compound	symmetry	case	method	remark	result
low-density a-InGaZnO₄ (ρ = 5.53 g/cm³)	-	O atom (bonded to 2 In and 1 Ga; 2.68 Å from the defect) at an O vacancy holding two H (charge +2; as one H on metal and a hydroxyl; the missing O was bonded to 1 In, 1 Ga and 1 Zn; nearest metals Zn at 1.9 Å, In at 2.1 Å, Ga at 2.7 Å, Zn at 3.4 Å and Zn at 3.4 Å)	LAK on r2SCAN geometries	such values missed their lab check; a learned potential made the glass	¹⁷O quadrupole coupling constant (C_Q) 5.14 MHz
amorphous SiO₂ with 4.1 OH per 100 Å² of surface	-	inhibitor layer of methoxytrimethylsilane (bound by SiMe3(OMe) + H* → SiC3H9* + CH4O), surface cell area 1.45 nm², 0.7 molecules nm⁻²	r2SCAN+rVV10	one patch of a glass that a learned potential made; the slab has a lower form; this layer may not form	fractional surface coverage by the molecules' van der Waals spheres 0.20; largest opening diameter 10.2 Å; mean top-atom height of the adsorbed molecules above the surface 2.7 Å
amorphous In-Ga-Zn-O (In:Ga:Zn = 5:1:6)	-	O atom (neighbours Ga at 1.86 Å (which has 3 O), Zn at 1.88 Å (3 O), Zn at 2.01 Å (4 O), In at 2.60 Å (6 O); 2.75 Å from the defect) at an O vacancy (charge +1; the missing O was bonded to 1 In, 1 Ga and 1 Zn; nearest metals Zn at 1.7 Å, Ga at 1.9 Å, In at 2.7 Å, Zn at 3.3 Å and Zn at 3.3 Å)	HSE06 on r2SCAN geometries	a learned potential made the glass; it may ionize in a larger cell; this form is never the stable one in HSE06	integrated s spin density within the atom's PAW sphere 0.005 electrons; p contribution to the atom's net spin in its projector augmented-wave (PAW) sphere 0.048 electrons
free-standing (001) slab of tetragonal (P42/nmc) HfO₂ with 6 cation layers	-	planes indexed using lattice constants 3.6, 3.6, 5.2 Å, after adsorption of 2 H₂O on each face of the 25 Å² cell	r2SCAN+rVV10	not checked against measurements; the film left that phase as it relaxed, and what it became depends on the search; sensitive to the arrangement of H	⟨d_M–O⟩ for μ_2-O at the higher-E_vac surface 2.01 Å; mean atoms-in-molecules (AIM) charge per O atom bonded to 2 cations at the face whose vacuum level lies higher -1.28 e; ⟨d_M–O⟩ for μ_3-O at the higher-E_vac surface 2.07 Å; mean atoms-in-molecules (AIM) charge per O atom bonded to 3 cations at the face whose vacuum level lies higher -1.30 e; average cation–OH bond length for OH coordinated to 2 cations on the higher-vacuum-level face 2.19 Å; mean q_Bader of OH bound to 2 cations (face with higher E_vac) -0.69 e
cymene adsorbed on Ru(0001)	-	cymene: p-cymene	rev-vdW-DF2	this method missed its lab check	E_ads (negative if bound) -2.75 eV; energy of formation from CH₄(g) and H₂(g) 5.86 eV
β-Si₃N₄	P6₃/m, hexagonal	Zn incorporated on the Si sublattice (ZnSi), -2 charge state, excluding phonon scattering by free carriers, isotropic average	HSE06 (partly with r2SCAN force constants) + T-matrix and Boltzmann transport	the same calculation in r2SCAN missed its lab check on dopants that give free carriers; the defect's scattering is probably a little low; may not be converged in the phonon mesh; rough, as it's largely extrapolated to long waves; this method makes the pure crystal's conductivity far too high	phonon heat conductivity for 1 × 10²¹ defects per cubic centimeter at 300 K 31.1 W/mK
gaseous InH(OEt)⁻	-	singlet, anion of: ethoxohydridoindium	ωB97X-D3(BJ)	-	ZPE 1.987 eV
diamond cubic Si	-	C–N complex (CSi–NSi), charge 0, spin 1/2, about C3v symmetry, nucleus: Si with 4 Si at 2.35 to 2.36 Å, 5.54 Å from the atom with the most spin, mean of 3 alike	PBEsol on HSE06 geometries	sensitive to the k-mesh; rough, as it's sensitive to the k-mesh; the isotropic part lacks core polarization	Si-29 contact hyperfine constant -3.60 MHz; silicon-29 dipolar hyperfine coupling constant (A∥ − A_iso)/2 -1.17 MHz
gas-phase reaction AlH2Et → AlH3 + C2H4	-	-	PBE0-D3(BJ)	not checked against measurements	ΔH_298K for the reaction 134.9 kJ mol⁻¹; entropy of reaction at 298 K and 1 bar 122 J/(mol K)
SiH₃I(ads) → SiH₃(ads) + I(ads) on Si-terminated NiSi₂(111)	-	-	r2SCAN+rVV10//rev-vdW-DF2	not checked against measurements	ΔE of reaction with adsorbates at infinite separation -1.17 eV
rock salt AlN with Zn on 6.25% of the cation sites and W on 2.08% of the cation sites	-	stress-free, one quasi-random Al44Zn3WN48 cell	r²SCAN	the same calculation in r2SCAN+rVV10 missed its lab check	energy referenced to the wurtzite polymorph 351.8 meV per formula unit
aqueous reaction with reactants HF and SiH₄ and products SiH₃F and H₂	-	undissociated species, c = 1 mol/L, pure H2O as implicit solvent only	r2SCAN-D4/SMD//B3LYP-D4	checked against only a few measurements; the continuum hydrates HF too weakly	Gibbs free energy of reaction at 25 °C -92.1 kJ mol⁻¹